DFT results

a-Sc0.9Sr0.1O1.45 deposited on GaN by r2SCAN with hybrid band edges (remark: a learned potential made the glass; this method failed a lab check: barrier for electrons) -> conduction band offset (CBO, Sc0.9Sr0.1O1.45 relative to GaN) 1.74 eV
Ga2AsP (100) [P-4m2] [zincblende (110)] covered by Ta (110) [Im-3m] by r2SCAN+rVV10 -> shortest film–substrate distance 2.51 angstrom, dipole potential step across the interface 0.457 eV
Fddd TiSi2(010) on P63/mmc AuSn(10-10), fit 4 by r2SCAN+rVV10 -> interfacial work of separation 1.78 J m-2, shortest film–substrate distance 2.46 angstrom, Φ(TiSi2) − Φ(AuSn) 0.181 eV
YVO4 (100) [I41/amd]/GeSb2Te4 (0001) [R-3m] heterojunction by r2SCAN+rVV10 with HSE06 band edges -> ΔEv (YVO4 relative to GeSb2Te4) -3.96 eV, ΔEc (YVO4 relative to GeSb2Te4) 0.268 eV